* CoFeMn2 (P4/mmm, #123): LDA (VWN) density of states at the Fermi level 1.089 states/eV per atom, mean magnitude of the group velocity on the Fermi surface 2.107 10⁵ m/s, degree of spin polarisation around EF 71.42 %, largest single-site spin moment (m_max) 2.110 μ_B
* AlMn2O6V (R3, #146): MACE-MPA-0 (machine-learned potential) (remark: not the ground state) atomic volume 10 Å³ per atom
* Fe2Ge2MnPt (P3m1, #156): r²SCAN+rVV10 magnetization M 1.3 μ_B/atom
* Al8LaNi4 (I4/mmm, #139): PBE magnetization M 0.0 μ_B/atom
* LiH (Fm-3m), +2% uniaxial strain along [111], other dimensions held: LDA theoretical Eg 2.5 eV
* ordered Ba0.5Sr0.5ZrO3 (Amm2, #38), (001) biaxial strain, ε = +3.6%: SevenNet-0 (machine-learned potential) atomic volume 16 Å³ per atom
* Co3Pt2Cu3 (P4mm): LDA magnetization M 0.7 μ_B/atom
* rhombohedral germanium selenide, (0001) biaxial strain, ε = -1%: PET-MAD-S 1.6 (machine-learned potential) (remark: doubtful: it relaxed to a cell whose proportions differ from the given one's by over 8%) wavenumber of the lowest-lying optical phonon at the Brillouin zone centre (negative if imaginary) 140.7 cm⁻¹
* CaCdGeP2 (P63mc), -1% uniaxial strain along [11-20]: PBEsol wavenumber of the lowest-lying optical phonon at the Brillouin zone centre (negative if imaginary) 34.01 cm⁻¹
* ClNiO, 2D sheet: PBEsol magnetization M 0.1 μ_B/atom
* cobalt disulfide (CoS2) (Pa-3, #205): PBE magnetization M 0.3 μ_B/atom [observed: saturation moment per atom 0.28 μB (pyrite)]
* Fe3Ge6HfMn3 (P2, #3), -1% uniaxial strain parallel to [100]: PET-OMat-S (machine-learned potential) strain-induced change in total energy 1.012 meV atom⁻¹, uniaxial tensile stress (negative in compression) -2.288 GPa
* MgZnSe2 (R3m): PBEsol ΔEf -0.9 eV atom⁻¹
* tetragonal WSi2 (I4/mmm), -1% biaxial strain in the (001) plane: PBE ε⊥ (normal to the (001) plane) 0.364 %
* LiGaAsCl (I212121), -1% biaxial strain in the (010) plane: PBE (remark: without LO-TO splitting) ω_max(Γ) 324 cm⁻¹
* Fe2HfMgPt2 (Imm2, #44), (001) biaxial strain, ε = +1%: PBE a-axis length 4.877 Å, lattice parameter b 5.433 Å, c-axis length 7.204 Å, crystallographic density Dx 12.26 g/cc, average distance from each atom to its closest neighbor 2.632 Å, minimum first-shell distance around Pt 2.560 Å